Calculations on Ru substituting for Cu at the (211) twin boundary in θ-CuAl2 (1.36 solute atoms per nm²) with RPBE (remark: not checked against measurements; may include another fault beside the boundary) yield a segregation energy from the same sort of site in bulk CuAl2 (negative if bound) at the most stable site of -0.33 eV.